First-principles data

## UTeO6 (space group P21/c)
r2SCAN meta-GGA results
U 6d electron count per atom (filled states): 1.7
occupied U 6d band center relative to the valence band maximum: -3.31 eV
U 5f electron count per atom (filled states): 2.4
occupied U 5f band center relative to the valence band maximum: -2.15 eV
Te 5s electron count per atom (filled states): 0.7
occupied Te 5s band center relative to the valence band maximum: -9.58 eV